{"formula": "otherwise hydrogen-saturated 2×1 silicon (001) surface", "case": "band of the antisymmetric Ge-Si stretch of Si bonded to two Cl and two Ge (one mode per cell) at the reacting site after the step SiCl2(g) → SiCl2* (at the two atoms of one dimer (bare Ge and bare Ge)), 2.4 nm² cell", "xc": "rev-vdW-DF2", "remark": "the product may have lower forms", "mean length of the stretching bonds [Å]": 2.355}
{"formula": "α-cristobalite SiO2(101) with 4.9 single silanols per nm²", "case": "band of the O-H stretch of hydrogen-bonded OH bonded to Si (the higher in wavenumber of 2 such; one mode per cell) at the reacting site after the step O-H* + SiPh(OMe)3 → O-SiPh(OMe)2* + MeOH, 1.6 nm² cell", "xc": "r2SCAN+rVV10", "remark": "the product may have lower forms", "mean length of the stretching bonds [Å]": 0.972, "Cartesian force constant between the bond's two atoms (along the bond) [eV/Å²]": 44.1, "hydrogen-bond length from H to O [Å]": 1.86}
{"formula": "NH2/NH-terminated β-Si3N4(0001) (6.0 NH2 nm⁻², 6.0 NH nm⁻²)", "case": "band of the antisymmetric N-H stretch of hydrogen-bonded NH2 bonded to Si (one mode per cell) at the reacting site before the step N-MoF5* + N2H4 → N-MoF4(NHNH2)* + HF (earlier: MoF6 binds at N-H and loses F as HF; one surface proton had also moved), 1.5 nm² cell", "xc": "r2SCAN+rVV10", "mean length of the stretching bonds [Å]": 1.013, "Cartesian force constant between the bond's two atoms (along the bond) [eV/Å²]": 41.2, "hydrogen-bond length from H to N [Å]": 2.18}
{"formula": "hydroxylated m-HfO2(-111) with 2.3 terminal and 2.3 bridging OH groups per nm²", "case": "band of the antisymmetric Hf-O stretch of O bonded to four Hf (mixed with the skeletal bend at Hf bonded to two Cl and three O; skeletal bend at Hf bonded to six O; one mode per cell) at the reacting site before the step (O)2HfCl2* + H2O → (O)2HfCl(OH)* + HCl (earlier: HfCl4 binds at O-H and loses Cl as HCl, then the grafted group loses Cl as HCl to another O-H), 1.3 nm² cell", "xc": "PBEsol", "mean length of the stretching bonds [Å]": 2.088}